1. delafossite PdCoO2: LAK density of states N(E) averaged over approximately EF ± 0.4 eV 0.179 states/eV per atom
2. monoclinic S1 Se3 W2 (Cm), isolated sheet, 1L nanosheet: vdW-DF calculated minimum direct energy gap 1.748 eV
3. orthorhombic Nb2 O5 (Pmmn), (010) surface, film thickness 12.9 Å: PBE CBM depth below vacuum 4.42 eV [experiment: Nb2 O5 (phase not stated): electron affinity = 4.25 eV]
4. W2MoSi6 (C222), Ta substituting for Mo, 1 in 4: revTPSS calculated HOMO-LUMO energy gap ΔEHL 0.000 eV